Simulation summary

P42/nmc-phase HfO2 (tetragonal), on a (001) polar-phase template at +1% epitaxial strain, each phase in its own minimum-energy orientation
functional: PBEsol
remark: not checked against measurements
short lattice constant of the pseudocubic cell: 5.022 Å
intermediate pseudo-cubic cell parameter: 5.068 Å
maximum pseudocubic lattice parameter: 5.281 Å

otherwise hydrogen-terminated Si(001) 2x1 surface, reaction SbH3(g) → SbH2* + H* (dissociative adsorption) at the two atoms of one dimer (bare Si and bare Si), periodic surface cell, 2.36 nm²
functional: r2SCAN+rVV10
remark: not checked against measurements
energy of adsorption before reaction, with negative values for bound states: -0.76 eV
ΔE_rxn from the separated reactants to the product: -2.78 eV